formula  space group  functional  result
AlTiZr2  P4/mmm  r2SCAN  crystallographic density Dx 5.361 g cm⁻³; average nearest-neighbor distance 3.015 angstrom; a 3.077 angstrom; lattice parameter c 8.419 angstrom; average Al-site bond length (12 nearest neighbors) 3.027 angstrom
Al2Cd3Te6  R3  r2SCAN  crystallographic density Dx 5.059 g cm⁻³; average nearest-neighbor distance 2.683 angstrom; a 7.786 angstrom; lattice parameter c 21.70 angstrom; average Cd-site bond length (4 nearest neighbors) 2.830 angstrom
Co4Cr3Zn  R-3m  r2SCAN  crystallographic density Dx 8.414 g cm⁻³; average nearest-neighbor distance 2.416 angstrom; a 3.987 angstrom; lattice parameter c 19.65 angstrom; average distance from the Cr site to the atoms in its nearest-neighbour shell 2.567 angstrom
CN3NbZr3  Pmm2  PBEsol  crystallographic density Dx 7.490 g cm⁻³; average nearest-neighbor distance 2.245 angstrom; a 3.204 angstrom; lattice parameter b 4.536 angstrom; lattice parameter c 6.416 angstrom; average Nb-site bond length (6 nearest neighbors) 2.256 angstrom